Calculated properties

crystal  symmetry  case  theory  remark  result
Ga2O3 with an amorphous structure  -  O atom (neighbours Ga at 1.94 Å (which has 5 O), Ga at 2.01 Å (5 O), Ga at 2.04 Å (6 O), Ga at 2.04 Å (5 O)), defect-free, quenched sample 4, 1 eV broadening, energy scale calibrated to ZnO's measured peak  r2SCAN with a full core hole  such values missed their lab check; a learned potential made the glass  O K-edge absorption threshold (taken at a cross-section of 0.25 Mb) 532.68 eV; E_centroid (O K-edge XAS, 528–548 eV) 539.07 eV; position of the 1st of 2 absorption peaks at the O K edge 534.5 eV; photon energy of O K-edge absorption peak 2 of 2 541.0 eV
gas-phase dissociative ionization e⁻ + Zr(OtBu)4 → Zr(OtBu)3⁺ + OtBu + 2 e⁻  -  -  r2SCAN-D4//ωB97X-D3(BJ)  not checked against measurements  Eth (thermochemical, 0 K) 10.30 eV
tricarbonyl(2,3-dimethylbutadiene)ruthenium adsorbed on amorphous Al2O3 with 7.2 OH per nm²  -  coverage 0.90 per nm², intact  r2SCAN+rVV10  one small patch, and a learned potential made the glass; the surface is metastable, as it has a lower form  sum of the net atomic Bader charges over the adsorbate 0.01 e; vacuum level shift upon adsorption -0.24 eV
diamond cubic elemental silicon  Fd-3m  H in an interstitial position next to a substitutional B impurity, charge 0, C3v symmetry, local vibrational mode: the 3rd highest of 3  r²SCAN  -  angle of the mode eigenvector to a ⟨111⟩ axis at the defect's boron atom 1 deg